First-principles data

- PtAl in P213, free-standing 0.24 nm thick (100) film, 2 atomic layers, both faces Al/Pt-terminated and cut 0.92 Å above the next Al/Pt layer: PBEsol on rescaled r2SCAN geometries electronic density of states at the Fermi energy, N(E_F) 0.447 states/(eV atom)
- α-cristobalite SiO2(101) with 4.9 single silanols per nm², etch step (*O)3SiBr + HF(g) + H2O(g) → (*O)3SiF + HBr(g) + H2O(g) (HF replacing Br, with H2O as the proton's relay), 1.63 nm² cell: r2SCAN+rVV10 change in outward dipole moment per cell after the reaction step and removal of any gaseous product, relative to the surface before the step 0.07 e Å
- Zn on the Co site at the Σ11 (113)[1-10] symmetric tilt grain boundary in fluorite CoSi2, substitutional at the most open Co site, one solute per 0.94 nm²: r²SCAN (remark: not checked against measurements) segregation energy from substitutional solution in the CoSi2 bulk (negative when the solute is bound) -0.22 eV
- InGaZnO4 in P2/m, interstitial F next to interstitial F, Ga and Zn ordered in rows, charge -1, spin 1/2, about Cs symmetry, nucleus: O with 1 Ga at 1.97 Å and 3 In at 2.15 to 2.24 Å, 2.48 Å from the atom with the most spin, mean of 2 alike: r2SCAN on HSE06 geometries (remark: this charge is never the stable one; in a test radical the isotropic part was over 25% off the all-electron value) isotropic ¹⁷O HFCC -9.74 MHz, electron–nuclear dipolar coupling constant T for ¹⁷O (A∥ = A_iso + 2T) -8.20 MHz
- aqueous species C2H6O2, singlet, protonated at alcohol O ×2; ligand, in any protonation state: ethylene glycol: ωB97M-V/SMD//B3LYP-D4 with no outer waters HOMO energy level (E_HOMO) -10.149 eV, LUMO energy (may be a diffuse state) 1.141 eV, continuum solvation energy -40.4 kJ mol⁻¹, molecular dipole moment 3.26 D
- cleavage of the Ga–As bond by H3PO4 in water for the Ga(OH)2(H2O)-AsH2 cluster model of GaAs, 1 further explicit water, etchant at 1 mol/L, a path on which the metal first binds the new group: ωB97M-V/SMD//B3LYP-D4 (remark: this method missed its lab check; the metal has fewer neighbors than in many solids, so may react far more easily than its film; the metal may hold too few waters; ωB97M-V's barriers on metals are below measured ones) gas-phase electronic energy component of the Gibbs free energy of activation at 25 °C 47.6 kJ mol⁻¹, continuum solvation contribution to the Gibbs energy of activation at 25 °C 40.4 kJ mol⁻¹, ZPE correction to the activation free energy at 25 °C -19.1 kJ mol⁻¹, thermal enthalpy component of the free energy barrier at 25 °C 0.7 kJ mol⁻¹, activation entropy term −TΔS‡ at 25 °C -2.3 kJ mol⁻¹
- H2S adsorbate on the clean (111) surface of palladium, molecular adsorption, coverage 0.95 nm⁻²: RPBE (remark: the same calculation in r2SCAN+rVV10 missed its lab check) adsorption energy, defined as E(adsorbate/surface) − E(surface) − E(free adsorbate) -0.40 eV
- the gas-phase reaction Zn(CF3)Cl → ZnCl + CF3: a collision-limit estimate on r2SCAN-D4//PBE0-D3(BJ) (remark: not checked against measurements) log10 of the upper limit to the high-pressure-limit rate constant (s⁻¹) at 200 °C -12.1, log10 of the upper limit to the high-pressure-limit rate constant (s⁻¹) at 300 °C -6.8, log10 of the upper limit to the high-pressure-limit rate constant (s⁻¹) at 400 °C -3.1